ZnMgO2 (#26), Mo(Mg), chemically ordered alloy | DD-RSH-CAM | distance from the Mo atom to its nearest neighbour, O (charge 0) 2.07 Å | displacement of the Mo atom from the lattice site (charge 0) 0.25 Å
initially bare GaN(10-10), after replacing 4.1 N per nm² by 3 F each, 0.99 nm² cell | r2SCAN+rVV10 (remark: from a provisional projection) | mean F-Ga ICOHP (added F bonded to 2 Ga) -4.37 eV | mean F-Ga bond order ICOBI (added F bonded to 2 Ga) 0.39
the aqueous cleavage of the Si-H bond of SiH(GeH3)2-H (a cluster model of SiGe) by F⁻ with NH4⁺, 3 further explicit waters, etchant at 1 mol/L, its parts already together, associative path | PBE0-D3(BJ)/SMD//B3LYP-D4 (remark: this method missed its lab check; the change with temperature is unreliable) | log10 of the Eyring rate per bond in s⁻¹ (80 °C, 1 mol/L of preassociated etchant) -2.3
amorphous InGaZnO4 with a surface OH density of 6.9 nm⁻², C atom (in C6H16N2Zr; bonded to 3 H and C; one of 2 alike) of the adsorbed product of the step O-H* + O-Zr(NEtMe)3* → (O)2Zr(NEtMe)2* + HNEtMe (earlier: Zr(NEtMe)4 binds at O-H and loses NEtMe as HNEtMe), areal coverage of 0.86 per square nanometer | HSE06 ΔSCF on r2SCAN+rVV10 geometries (remark: its lab check passed, but had no case like this; one small patch, and a learned potential made the glass; the surface is metastable, as it has a lower form; the product may have lower forms) | core-level C 1s binding energy (from the vacuum level of the adsorbate-free surface, calibrated to one measured line) 289.22 eV
A-type La2O3, Y(La)-V(O) pair, charge +1, spin 1/2, on the O site with 6 La at a mean 2.73 Å, about Cs symmetry, nucleus: La with 7 O at 2.35 to 2.78 Å, 6.14 Å from the atom with the most spin, mean of 2 alike | PBEsol on HSE06 geometries (remark: the isotropic part lacks core polarization) | isotropic ¹³⁹La hyperfine coupling a 15.1 MHz | axial ¹³⁹La hyperfine coupling b (A∥ = a + 2b) 0.18 MHz
initially bare Rh(100), after adsorbing 13.9 S per nm², removal of one surface atom as Rh(g), 1.15 nm² cell | rev-vdW-DF2//r2SCAN+rVV10 (remark: not checked against measurements; a rebuilt layer, which a real surface needn't reach; an upper bound; r2SCAN+rVV10's magnetism here may be an artefact) | removal energy (at the easiest site found, with any ligands taken from the surface) 6.53 eV
InN (P63mc) with Sn on 6.25% of the In sites (2.0×10²¹ cm⁻³), periodic array of neutral dopants, at the undoped r2SCAN lattice, no spin-orbit coupling | TASK on r2SCAN geometries (remark: not checked against measurements) | shift of the valence band edge on doping (aligned at the host's cores) -0.061 eV | spectral weight kept by the valence band edge 90 % | share of the valence band edge on Sn 0.3 % | shift of the conduction band edge on doping (aligned at the host's cores) -0.250 eV | spectral weight kept by the conduction band edge 97 % | share of the conduction band edge on Sn 4.5 %
BP (F-43m) with Ge on 6.25% of the P sites (2.7×10²¹ cm⁻³), periodic array of neutral dopants, at the undoped r2SCAN lattice, no spin-orbit coupling | TASK on r2SCAN geometries (remark: the same calculation in HSE06 missed its lab check) | optical effective mass of the holes 0.411 m_e | unscreened plasma energy 3.00 eV
reaction H2O* + O* → 2 OH* on Ru(10-15) precovered with 8.9 O per nm², 1.35 nm² surface supercell | optB88-vdW//rev-vdW-DF2 (remark: the same calculation in rev-vdW-DF2 missed its lab check on clean surfaces' barriers; the layer rearranges into a higher form than its reference, and a lower one may exist; the search may have missed a lower arrangement of the layer) | activation barrier from the separately adsorbed reactants 0.43 eV | reverse activation barrier from the separately adsorbed products 0.53 eV | energy of the transition state less that on the clean surface, both relative to the gas 1.04 eV
reaction HCOOH* → HCO* + OH* on Ir(111) precovered with 1.9 hfac per nm², 1.61 nm² cell, hfac: hexafluoroacetylacetonate | harmonic transition-state theory on RPBE//rev-vdW-DF2 (remark: any barrier to entering the layer is left out) | log10 of the reaction probability per collision from the gas (300 °C, if the layer doesn't block it) -16.5
In-Ga-Zn oxide (amorphous, 5:1:3 metal atomic ratio), O atom (bonded to 2 In and 2 Zn; to 3 In and 1 Zn without the defect; 1.59 Å from the defect) at an O vacancy with one H 3.7 Å away (charge +1; as H on metal; the missing O was bonded to 3 In and 1 Zn; the metals nearest to the vacant site are Zn at 1.6 Å, In at 2.1 Å, In at 2.6 Å, Zn at 3.0 Å and In at 3.0 Å) | r2SCAN (remark: not checked against measurements; a learned potential made the glass; without the cell's charged background, about 0.2 eV higher per unit of positive charge; with the core hole its sign may differ) | initial-state O 1s binding-energy shift (relative to its element's mean in the defect-free film) -0.25 eV | initial-state O 1s binding-energy shift (relative to the same atom without the defect) 0.05 eV
amorphous gallium zinc oxide with an atomic Ga:Zn ratio of 1:1, O atom (bonded to 1 Ga and 2 Zn; 3.54 Å from the defect) at an O vacancy holding one H (charge -1; as H on metal; the missing O was bonded to 2 Ga and 1 Zn; nearest metals Ga at 1.7 Å, Ga at 2.0 Å, Zn at 2.2 Å, Ga at 3.6 Å and Ga at 3.6 Å) | LAK on r2SCAN geometries (remark: such values missed their lab check; a learned potential made the glass; metals trap two of the electrons) | quadrupole coupling C_Q of ¹⁷O 4.34 MHz
AlSb (F-43m), Au on Al's site, with the pure elements as reservoirs | r2SCAN+rVV10 with HSE06 band edges (remark: not checked against measurements) | formation energy with Fermi level in mid gap 1.60 eV | most stable charge with Fermi level in mid gap -1 e
OH- and H-passivated Si(100)-2×1 (one of each per dimer, OH lining one side of the row and H the other), C atom (in C6H19AlN3; bonded to 3 H and N; C-N 1.45 Å; one of 4 alike) of reacted Al(NMe2)3 (turned into C6H19AlN3 (with H from the slab, on O)), areal coverage of 0.85 per square nanometer | r2SCAN+rVV10 (remark: the surface is metastable, as it has a lower form; other products may be lower) | shortest bond length C-H 1.09 Å | longest bond length C-H 1.10 Å | height above the adsorbate-free surface's top heavy atom 2.4 Å
the reaction Ni(CH2CHCH2)2* → Ni(CH2CHCH2)* + CH2CHCH2* on Al/Ni-terminated NiAl(110) precovered with 10.7 H per nm², 0.94 nm² cell | rev-vdW-DF2 (remark: this method missed its lab check on clean surfaces' barriers; the layer rearranges into a higher form than its reference, and a lower one may exist) | activation barrier from the adsorbed reactant 0.05 eV | energy of the transition state relative to the gas-phase reactant -0.74 eV | energy of the transition state less that on the clean surface, both relative to the gas 0.10 eV
B4C (#8), Se(C), at the 2a Wyckoff position with 6 B nearest neighbours, average distance 1.74 Å | DD-RSH-CAM | transition level above valence band (+2/0) 2.08 eV | transition level below conduction band (+2/0) 1.93 eV | transition level above valence band (0/-2) 3.29 eV | transition level below conduction band (0/-2) 0.72 eV